With HSE06, we obtain for the W 4f7/2 core level of Al2WO6 (space group P4_2/mnm, No. 136) a binding energy relative to the valence band maximum of 33.46 eV.